Computed values

Within r2SCAN, Sn2InSr8 (C2/m, #12) is found to have a local magnetic moment on In of -0.20 Bohr magnetons.

Within r2SCAN, Al3CuPt4Ca2 (P-4m2, #115) is found to have a CIE L* of 83, an a* of -2, a b* of 9 and a metric chroma C*_ab of 9.

Pd3NiCa2Sb4 (P-4m2, #115) was studied in r2SCAN, where its Ca 3d PDOS at E_F (states/eV/Ca atom) equals 0.29, its Ni 3d PDOS at E_F (states/eV/Ni atom) equals 0.89, its Pd 4d PDOS at E_F (states/eV/Pd atom) equals 0.24, its Sb 5s PDOS at E_F (states/eV/Sb atom) equals 0.056 and its Sb 5p PDOS at E_F (states/eV/Sb atom) equals 0.44.

DySm3O6 (R-3, #148) was studied in HSE06 (remark: 4f levels left out), where its computed minimum direct energy gap equals 5.48 eV.